Calculated properties

zircon-type BNbO4 was studied in PBE0@PBE, where its calculated VBM–CBM gap equals 5.54 eV.
An ultrathin sheet of InSbTe3 (bilayer, one layer rotated by 180°, Te over deeper-lying Te) was studied in PBEsol+D3(BJ), where its calculated VBM–CBM gap equals 0.00 eV.
Within GGA-PBE, cubic O3W is found to have a calculated VBM–CBM gap of 0.60 eV. As measured, O3W (phase not stated) has a band gap of 2.7 eV (indirect, approximate).
Within PBE+D3(BJ), an ultrathin sheet of GaSe (bilayer, parallel stacking, Se over Se) is found to have a calculated VBM–CBM gap of 1.68 eV.
Within AM05, Cu3IrNiPt [P3m1] (superlattice period 1 + 1) is found to have a calculated VBM–CBM gap of 0.00 eV.
HfPdTiZn [P4mm] (superlattice period 1 + 1) was studied in GGA-PBEsol, where its calculated VBM–CBM gap equals 0.00 eV.
Within GW (G0W0 from PBE), HfTiO4 [P21212] is found to have a calculated VBM–CBM gap of 4.44 eV. In experiments on HfTiO4 (orthorhombic, Pbcn), the optical gap is 3.42 eV (film, annealed, indirect allowed transition, XPS Hf:Ti 0.38:0.62, optical absorption).
Within PBEsol+D3, an ultrathin sheet of BiSbSeTe2 (bilayer, parallel stacking, Te over Te) is found to have a calculated VBM–CBM gap of 0.58 eV.
ordered Si0.5Ge0.5S2 [Pbcm] (superlattice period 2 + 2) was studied in DFT-LDA, where its calculated VBM–CBM gap equals 1.78 eV.
Within r2SCAN meta-GGA, rocksalt MgSe [Fm-3m] is found to have a calculated VBM–CBM gap of 2.45 eV. In the lab, MgSe (zinc blende, F-43m) shows a band gap of 4.05 eV (300 K).
Br3Cl3K2Se [R3m] (superlattice period 1 + 1) was studied in SCAN, where its calculated VBM–CBM gap equals 2.31 eV.
An ultrathin sheet of MoTe2 (180°-twisted bilayer with Te in the hollow position) was studied in HSE06 hybrid DFT, where its calculated VBM–CBM gap equals 1.55 eV.
An ultrathin sheet of SSeZr was studied in LDA (VWN), where its calculated VBM–CBM gap equals 0.52 eV.
AlAsGaP [R3m] (superlattice period 2 + 2) was studied in HSE06@PBE, where its calculated VBM–CBM gap equals 2.02 eV.
Within DFT-LDA, NZr [P63/mmc] is found to have a calculated VBM–CBM gap of 0.00 eV. Measurements on NZr (NaCl type, Fm-3m) find a band gap of 0 eV (a metal, no gap).
Within DFT-LDA, a sheet of SnS2 (two layers, turned 180°, S over a deeper S) is found to have a calculated VBM–CBM gap of 1.34 eV.
An ultrathin sheet of GeSb2Se4 was studied in rev-vdW-DF2 (remark: doubtful: the gap is so narrow that the bands may be crossed or inverted), where its calculated VBM–CBM gap equals 0.08 eV.
An ultrathin sheet of ordered In0.5Ga0.5Te (bilayer, parallel stacking, Te above a hollow site) was studied in HSEsol, where its calculated VBM–CBM gap equals 1.45 eV.
Within r2SCAN meta-GGA, MoS4Ta [Cm] is found to have a calculated VBM–CBM gap of 0.00 eV.
Cd4CsK3Sb4 [P2/m] was studied in GGA-PBE, where its calculated VBM–CBM gap equals 0.00 eV.
Within HSE06@PBE, an ultrathin sheet of SSeW (bilayer, one layer rotated by 180°, S directly above Se) is found to have a calculated VBM–CBM gap of 1.57 eV.
Al2GaInP4 [P-4m2] (superlattice period 1 + 1) was studied in GGA-PBE, where its calculated VBM–CBM gap equals 1.61 eV.
Within DFT-LDA, C2NbSi [P63mc] is found to have a calculated VBM–CBM gap of 0.00 eV.
Mn2AsP [P21/c] (2 + 2 superlattice) was studied in GGA-PBEsol, where its calculated VBM–CBM gap equals 0.00 eV.